Simulation summary

SiSn (R3m), -1.5% biaxial strain in the (0001) plane by PBE (remark: doubtful) → elastic strain energy 4.621 meV per atom